Relaxed structures from a DFT study of F on O's site next to Hf on Y's site in Y2O3 (Ia-3); on the Y site with 6 O at a mean 2.28 Å

They can include metastable forms, forms that only their symmetry keeps from distorting, and reference structures, such as a clean host or a free molecule. Many lattices were held, and may come from another functional. Learned potentials proposed many of the starting structures, and made any amorphous part.

A supercell with the defect (1 F, 1 Hf, 95 O and 63 Y atoms, charge -1, net moment 1 μB), relaxed in HSE06:
160
Lattice="0 -10.6089 -10.6089 -10.6089 10.6089 0 10.6089 0 -10.6089" pbc="T T T"
O 6.806 -6.68 -20.183
O 9.565 -9.102 -19.854
O 1.363 -1.038 -19.724
Y 7.618 -5.279 -18.596
Y -2.295 0.02 -18.58
Y 5.313 -2.657 -18.235
Y 0 2.667 -18.222
O 9.236 -6.327 -17.419
O 3.942 -4.253 -17.397
O 1.399 1.077 -17.417
O 6.351 -6.783 -17.305
O 1.127 -3.784 -17.29
O -1 -1.382 -17.349
O 6.8 -3.92 -16.959
O -1.474 1.414 -16.981
O 3.786 -1.372 -16.925
Y -2.569 -2.34 -16.012
Y 0.026 0.006 -15.954
Y 7.959 -7.615 -15.918
Y 5.315 -5.308 -15.921
Y 2.658 -2.963 -15.921
Y -5.263 -0.017 -15.888
Y 5.303 0.002 -15.908
Y 2.658 2.31 -15.91
O 3.851 -6.708 -14.864
O 9.117 -3.922 -14.878
O -3.801 1.375 -14.884
O 1.371 -1.476 -14.789
O -1.352 -3.759 -14.673
F 1.505 -4.555 -14.586
O 4.22 -3.82 -14.513
O -4.244 -1.517 -14.518
O 6.339 -1.498 -14.527
O -1.373 -0.979 -14.549
O 1.066 1.476 -14.544
O -1.037 3.818 -14.547
O 3.926 -9.575 -14.429
O 6.693 -6.348 -14.428
O 3.921 1.027 -14.414
Y 5.356 -8.011 -13.619
Y -2.272 -5.29 -13.262
Hf -0.372 -2.366 -13.343
Y 2.294 -0.029 -13.277
Y 7.606 -0.002 -13.257
Y -2.3 5.303 -13.269
Y 3.1 -5.378 -13.207
Y -2.933 -0.141 -13.158
Y 0.009 -7.937 -12.939
Y 5.301 -2.656 -12.904
Y -5.314 -2.646 -12.903
Y -0.001 2.646 -12.928
O 1.419 -6.347 -12.117
O -3.888 -4.252 -12.103
O 6.685 -4.262 -12.1
O 1.028 -1.587 -12.05
O 3.91 -1.058 -12.095
O -6.732 -1.04 -12.089
O -1.4 1.138 -12.11
O 1.391 4.233 -12.11
O 4.299 -6.809 -11.977
O -0.888 -3.849 -12.028
O -4.261 1.467 -11.97
O 6.346 1.485 -11.991
O 4.266 3.81 -11.984
O -1.039 6.797 -12.019
O 1.485 -9.215 -11.66
O -1.471 -6.675 -11.666
O 6.783 -1.381 -11.66
O 1.477 1.325 -11.673
O -1.492 3.942 -11.668
O 3.837 -3.944 -11.631
O -3.968 -1.393 -11.559
Y -2.582 -2.907 -10.708
Y -0.12 -0.071 -10.685
Y 2.663 -7.616 -10.595
Y -5.283 -5.285 -10.607
Y 0.031 -5.313 -10.599
Y -7.982 -2.304 -10.591
Y 2.648 -2.321 -10.605
Y -5.344 0.019 -10.596
Y 5.302 -0.005 -10.606
Y -2.663 2.329 -10.604
Y 7.96 2.312 -10.623
Y 2.647 2.971 -10.62
Y -5.266 5.306 -10.565
Y 0.007 5.296 -10.631
Y -2.643 7.602 -10.624
Y 0.001 10.605 -10.605
O 1.504 -3.932 -9.551
O 3.816 1.371 -9.567
O 1.478 6.673 -9.558
O -1.504 9.227 -9.582
O -1.52 -1.385 -9.47
O -6.821 1.4 -9.532
O -3.802 3.944 -9.538
O 1.064 -6.8 -9.231
O -1.364 -4.254 -9.159
O -4.267 -3.806 -9.228
O -6.383 -1.484 -9.204
O 4.251 -1.496 -9.23
O 1.365 -1.061 -9.157
O -1.071 1.465 -9.243
O 1.054 3.798 -9.247
O -1.389 6.308 -9.223
O -4.247 6.817 -9.207
O -3.944 1.061 -9.098
O 6.684 1.054 -9.136
O -6.677 4.269 -9.111
O 3.931 4.251 -9.125
Y -0.006 -2.648 -8.296
Y -5.288 2.675 -8.281
Y 5.306 2.653 -8.307
Y -0.073 7.898 -8.271
Y -7.625 0.003 -7.958
Y 2.991 -0.007 -7.963
Y 2.321 5.3 -7.964
Y 2.31 -5.3 -7.945
Y -2.324 0.007 -7.942
Y -2.949 5.389 -7.888
Y 0.006 2.62 -7.638
Y -5.315 7.962 -7.589
O -3.94 -1.046 -6.782
O 1.383 1.031 -6.793
O -1.395 4.163 -6.833
O -6.705 6.346 -6.782
O -3.902 9.559 -6.807
O 1.043 -3.81 -6.678
O -1.043 -1.498 -6.659
O -6.338 1.492 -6.668
O 4.26 1.487 -6.69
O -4.257 3.831 -6.659
O 1.461 3.939 -6.376
O 3.814 -1.381 -6.348
O -1.489 1.361 -6.333
O -9.116 3.931 -6.344
O -3.908 6.698 -6.283
Y -0.14 5.389 -5.467
Y -0.003 -5.3 -5.307
Y -2.655 -2.304 -5.301
Y -0.002 -0.003 -5.303
Y 2.653 2.316 -5.315
Y -2.658 2.986 -5.304
Y -5.32 5.306 -5.283
Y -7.959 7.61 -5.296
O 1.488 -1.378 -4.258
O -3.819 1.374 -4.255
O -6.801 3.913 -4.24
O -1.054 3.878 -3.961
O 1.042 1.503 -3.933
O -6.375 6.788 -3.908
O -1.387 -1.042 -3.808
O -3.914 4.262 -3.798
O -9.235 6.347 -3.808
Y -0.003 -2.65 -3.005
Y -5.306 2.654 -2.992
Y 2.299 0.003 -2.653
Y -7.611 5.302 -2.639
O -1.378 1.063 -1.51
O -9.583 9.124 -1.381
O -6.798 6.681 -1.03
